- amorphous InGaZnO4 (cooled at 270 K/ps), O atom (bonded to 2 In and 1 Ga; 2.64 Å from the defect) at interstitial H (charge +1; as a hydroxyl; nearest metals Zn at 2.6 Å, Zn at 2.6 Å, Zn at 2.7 Å, In at 2.9 Å and Ga at 3.1 Å): LAK on r2SCAN geometries (remark: such values missed their lab check; a learned potential made the glass) nuclear quadrupole coupling constant C_Q of ¹⁷O 4.61 MHz